DFT results

When HgZnSe4C4N4 (space group I-4) is calculated with DFT (r2SCAN), the theoretical E_gap is 2.63 eV. When InZr4C2S (space group P-6m2) is calculated with DFT (r2SCAN), the principal EFG component Vzz at the In site is -26.8 ×10²¹ V/m², the EFG asymmetry parameter η at the In site is 0.00, the size of the In NMR quadrupolar coupling CQ is 501 MHz, the highest ν_NQR(In) is 83.4 MHz, the principal EFG component Vzz at the C site is 0.28 ×10²¹ V/m² and the EFG asymmetry parameter η at the C site is 0.00. When LiCeBr5 (space group C2/c) is calculated with r²SCAN+rVV10 shifted to the HSE06 gap, the n (λ = 589 nm, E at 55° to a) is 2.19, the refractive index at 589 nm for light polarized along b is 2.27 and the principal index of refraction at λ = 589 nm with vibration direction 28° from c is 2.31. We ran r²SCAN+U on Li2Mn2S3O12 (space group C2/c) and found that its Mn 3d orbital occupancy per atom is 5.2, its Mn 3d-band center vs. VBM (occupied states) is -1.71 eV, its S 3p orbital occupancy per atom is 1.2, its S 3p-band center vs. VBM (occupied states) is -7.04 eV, its O 2p orbital occupancy per atom is 5.0 and its O 2p-band center vs. VBM (occupied states) is -3.79 eV. We ran r²SCAN+rVV10 shifted to the HSE06 gap on UPm2Rb2S6 (space group C2/m) (remark: 4f levels left out) and found that its threshold energy for direct absorption of 1 per micrometer is 2.88 eV, its theoretical absorption threshold measured from the band-gap energy is 0.10 eV, its threshold energy for direct absorption of 10 per micrometer is 4.46 eV, its linear absorption coefficient (direct transitions, 589 nm) is 0.00 per μm and its ideal solar conversion efficiency of a 0.5 micron thick PV cell without phonon-assisted absorption is 3.7 %. When Mg3Ca5Cl16 (space group Cm) is calculated with r²SCAN+rVV10, the formation energy is -2.56 eV/atom. We ran DFT (r2SCAN) on ZrTaAl6 (space group P4/mmm) and found that its bulk modulus B is 125 GPa. We ran hybrid DFT (HSE06) on Zr6FeCl14 (space group Cmce) and found that its theoretical E_gap is 2.28 eV.